Lu2ZrN3 in P-3m1, trigonal was studied in r2SCAN+SOC, where its volume equals 12.7 Å³/atom.

Hf2Co in I4/mcm, tetragonal was studied in DFT (r2SCAN), where its volume equals 17.8 Å³/atom.